At the HSE06 ΔSCF on r2SCAN geometries level, Cl on C's site next to interstitial O in 4H-SiC (space group P63mc) (4H polytype, charge -1, on the C site with 4 Si at 1.89 Å, atom: O with 3 Si at 1.69 to 1.95 Å, part of the defect) (remark: such values missed their lab check) shows an O 1s core-level binding energy shift relative to substitutional O on the C site in charge state +2 of -3.82 eV.
According to PBEsol ΔSCF on r2SCAN geometries, the vacancy–Hf complex (V_O–Hf_Y) in cubic Y2O3 (space group Ia-3) (charge -1, on the Y site with 6 O at 2.25 to 2.33 Å, atom: O with 3 Y at 2.25 to 2.28 Å and 1 Hf at 2.39 Å, 2.4 Å from the defect) (remark: such values missed their lab check) has a ΔBE(O 1s) vs. defect-free bulk of -0.31 eV.
According to HSE06 ΔSCF on r2SCAN geometries, an O atom (neighbours Zn at 1.90 Å (which has 4 O), Zn at 2.08 Å (4 O), In at 2.17 Å (5 O), In at 2.47 Å (5 O); 2.8 Å from the defect) at interstitial H (charge -1; as H on metal; nearest metals In at 1.9 Å, In at 2.0 Å, Zn at 2.9 Å, In at 3.1 Å and In at 3.1 Å) in amorphous indium-zinc oxide (2:1 In:Zn) (remark: not checked against measurements; a learned potential made the glass; usually not the lowest form at this charge; without the cell's charged background, about 0.2 eV higher per unit of positive charge) has an O 1s core-level binding energy shift relative to the O average in the defect-free film of -0.75 eV.
According to HSE06 ΔSCF, an O atom (bonded to 1 H at 0.97 Å, 2 Al at 1.90 to 1.92 Å and 1 Zn at 2.22 Å; bonded to the added H; 0.4 Å into the amorphous Al2O3 from the interface) at N on O's site with added H (charge +5; spin moment 1 μB; 1.1 Å into the amorphous InGaZn4O7 from the interface) in a stack of amorphous Al2O3 on amorphous InGaZn4O7 (remark: atoms' shifts narrowly missed their lab check; one small model of the interface; the mean of any spin-split line; includes a wider rearrangement of the stack; atoms move off their sites) has an O 1s binding energy shift relative to the average inside the defect-free amorphous Al2O3 of 2.70 eV.
According to r2SCAN ΔSCF, the Si–Ge complex (Si_Zr–Ge_Zr) in monoclinic ZrO2 (charge -2, atom: O with 1 Si at 1.62 Å and 1 Zr at 2.23 Å, 1.6 Å from the defect) (remark: such values missed their lab check) has an O 1s XPS chemical shift vs. the equivalent site in the defect-free crystal of -0.04 eV, an O 1s core-level binding energy shift relative to the average over O sites in the perfect crystal of -0.26 eV, an initial-state contribution to the O 1s core-level shift relative to the same site in the perfect crystal of -0.36 eV and a core-hole screening component of the oxygen 1s XPS chemical shift vs. the same crystallographic site in the defect-free crystal of 0.32 eV.
At the LAK ΔSCF on r2SCAN geometries level, an O atom (of a hydroxyl; neighbours Zn at 1.97 Å (which has 4 O), In at 2.10 Å (5 O); H at 0.974 Å; 0.97 Å from the defect) at an O vacancy holding two H (charge +2; as one H on metal and a hydroxyl; the missing O was bonded to 3 In and 1 Zn; nearest metals Zn at 1.9 Å, In at 2.1 Å, In at 2.2 Å, Ga at 3.7 Å and In at 3.8 Å) in amorphous mixed oxide of indium, gallium and zinc in the atomic proportions 2:1:2 (remark: a learned potential made the glass; without the cell's charged background, about 0.2 eV higher per unit of positive charge) shows an O 1s core-level binding energy shift relative to the O average in the defect-free film of 2.04 eV.
According to LAK ΔSCF on r2SCAN geometries, an O atom (neighbours Zn at 1.92 Å (which has 4 O), Zn at 1.97 Å (4 O), In at 2.19 Å (5 O), In at 2.20 Å (6 O); 2.67 Å from the defect) at an O vacancy holding one H (charge +1; as H on metal; the missing O was bonded to 2 In and 2 Zn; nearest metals Zn at 2.0 Å, In at 2.1 Å, In at 2.4 Å, Zn at 2.5 Å and Zn at 3.5 Å) in amorphous mixed oxide of indium, gallium and zinc in the atomic proportions 2:1:3 (remark: not checked against measurements; a learned potential made the glass; without the cell's charged background, about 0.2 eV higher per unit of positive charge) has an O 1s core-level binding energy shift relative to the O average in the defect-free film of 0.47 eV.
According to r2SCAN ΔSCF, an O atom (of a hydroxyl; neighbours Zn at 1.99 Å (which has 4 O), Zn at 2.04 Å (4 O), Zn at 2.16 Å (5 O); H at 1.024 Å; 1.02 Å from the defect) at interstitial H (charge +1; as a hydroxyl; nearest metals Zn at 2.2 Å, Zn at 2.4 Å, Zn at 2.5 Å, Zn at 2.6 Å and Zn at 3.0 Å) in amorphous In-Zn oxide (In:Zn = 1:5) (remark: a learned potential made the glass; includes a lasting rearrangement of the glass; without the cell's charged background, about 0.2 eV higher per unit of positive charge) has an O 1s core-level binding energy shift relative to the O average in the defect-free film of 1.21 eV.